Computed values

La₂(SeO₃)₃ [Pnma], V_O center, Wyckoff position 8d at (0.07, 0.04, 0.85) by DD-RSH-CAM (remark: further charges may be stable) => E(2+/+) - E_VBM 2.46 eV, E_CBM - E(2+/+) 4.11 eV, E(+/0) - E_VBM 3.24 eV, E_CBM - E(+/0) 3.32 eV
ErNiGa (100) [Pnma], Er-terminated, with Ga beneath by r²SCAN => specific surface energy 1.6 J/m²
zincite (ZnO), (Na_Zn + S_O) complex by HSE (remark: Na_Zn–S_O(+5) can rearrange into a lower defect; the host may rearrange around Na_Zn–S_O(+5); Na_Zn–S_O(+5) may not be converged; a level of Na_Zn may be missing; the host may rearrange around S_O(+2)) => pairing energy (positive means attraction) for Na_Zn⁻ + S_O²⁺ + 4 h⁺ ⇌ (Na_Zn-S_O)⁵⁺ 4.34 eV
corundum (Al₂O₃), (C_Al + Ga_Al) complex by r²SCAN (remark: C_Al–Ga_Al(-1) has rearranged away from the named sites) => E(+/-) - E_VBM 3.92 eV
Cu₂ZnSiTe₂S₂ (110) [C2], terminated by a half-occupied layer of Zn, with Te beneath, from the bulk band edges by r²SCAN => valence band maximum below the vacuum level 4.5 eV
RbMgAsI₆ [P312], Ge_As center by HSE => E(+/0) - E_VBM 0.61 eV, E_CBM - E(+/0) 2.61 eV, E(0/-) - E_VBM 1.17 eV, E_CBM - E(0/-) 2.05 eV
Ba₂LaBiO₆ (100) [C2/m], terminated by 2 O, with LaBi beneath and, on the other side, O-terminated, with 2 Ba beneath by r²SCAN => average surface formation energy 0.92 J/m², filled surface-state position with respect to the VB maximum 0.61 eV, onset of empty surface states below the bulk CB edge 0.91 eV, half the trace of the mean surface stress tensor (tensile positive) 0.8 N/m
ordered ZnSe₀.₂₅S₀.₇₅ [P4̄3m], S_Zn center by HSE => E(2+/+) - E_VBM 0.22 eV, E_CBM - E(2+/+) 2.84 eV, E(+/0) - E_VBM 0.74 eV, E_CBM - E(+/0) 2.32 eV, E(0/-) - E_VBM 1.87 eV, E_CBM - E(0/-) 1.19 eV
SrIr2 [Fd-3m], (111) surface, ending in half a plane of Ir over Sr by r²SCAN => change in distance of the outermost Ir atoms from the slab midplane on relaxation -0.37 angstrom
pyrite-type MgTe2 [Pa-3], (110) surface, ending in Te over Mg2Te2 by r²SCAN+rVV10 => theoretical band gap at the surface 1.14 eV
ordered Hf₀.₅Ti₀.₅O₂ [P1̄], Oᵢ center by r²SCAN with HSE06 band edges => number of unpaired electrons in the +2 charge state 0.00, number of unpaired electrons in the +1 charge state 1, number of unpaired electrons in the 0 charge state 0.00, number of unpaired electrons in the -2 charge state 0.00
RuIrO4 [I41md], (100) surface, ending in O over RuIrO2 by r²SCAN => tensile surface stress τ averaged over in-plane directions 1.0 N/m